DFT results

Hf4FeGa (P4/mcc), Al incorporated on the Ga sublattice (AlGa), sublattice concentration 1/4; MACE-MPA-0 (machine-learned potential); substitution energy E_sub 0.37 eV
Ga2Te5 (I4/m), Hf incorporated on the Ga sublattice (HfGa), sublattice concentration 1/8; r2SCAN meta-GGA; substitution energy E_sub 0.19 eV
Bi2Ti4O11 (C2/m), Zr substituting for Ti (site 2 of 2), 1 in 8; HSE06 hybrid DFT (remark: doubtful: it includes the strain energy of another functional's geometry); substitution energy E_sub -0.64 eV
TaMoN (P4/nmm), Zr incorporated on the Mo sublattice (ZrMo), sublattice concentration 1/8; DFT (PBEsol); substitution energy E_sub 0.70 eV
ordered Cs0.5Rb0.5H (P4/mmm), Ba incorporated on the Cs sublattice (BaCs), sublattice concentration 1/8; r2SCAN meta-GGA; substitution energy E_sub 0.86 eV
ordered Sn0.25Ge0.25Si0.5O2 (P-4), N incorporated on the O sublattice (NO) (next to 1 Si), sublattice concentration 1/16; DFT (PBEsol); substitution energy E_sub 5.00 eV
Ba2Pt4Ga3Sb (C222), Pd substituting for Pt (site 1 of 3), 1 in 12; r2SCAN meta-GGA; substitution energy E_sub 0.19 eV
TiCu3Zn4 (P4/mmm), Ag incorporated on the Cu sublattice (AgCu) (site 2 of 3), sublattice concentration 1/12; r2SCAN meta-GGA; substitution energy E_sub 0.31 eV
Ni2SiO4 spinel, Ti incorporated on the Si sublattice (TiSi), sublattice concentration 1/4; vdW-DF2; substitution energy E_sub -1.65 eV
Ca5SbP2 (Fmmm), Se substituting for P, 1 in 8; r²SCAN+SOC (remark: doubtful: it includes the strain energy of another functional's geometry); substitution energy E_sub -0.99 eV
Pb7SnS8 (P4/mmm), P incorporated on the S sublattice (PS) (site 3 of 4), sublattice concentration 1/16; DFT (PBEsol) (remark: doubtful); substitution energy E_sub 1.64 eV
TiAl3-type Pd3In, Si incorporated on the Pd sublattice (SiPd) (site 2 of 2), sublattice concentration 1/24; HSE06 hybrid DFT (remark: doubtful: it includes the strain energy of another functional's geometry); substitution energy E_sub 0.37 eV
InGaZnO4 (R3m), Cd incorporated on the In sublattice (CdIn), sublattice concentration 1/4; SevenNet-l3i5 (machine-learned potential); substitution energy E_sub 2.38 eV
SrScPt2In (I-4m2), Nb substituting for Sc, 1 in 5; HSE06 hybrid DFT; substitution energy E_sub 2.03 eV
ordered In0.5Ga0.375Al0.125N (Cmm2), Pb incorporated on the In sublattice (PbIn) (site 3 of 3), sublattice concentration 1/8; PET-MAD-S 1.6 (machine-learned potential); substitution energy E_sub 1.81 eV
MgC2 (P42/mnm), Ti substituting for Mg, 1 in 16; r²SCAN+rVV10; substitution energy E_sub 0.06 eV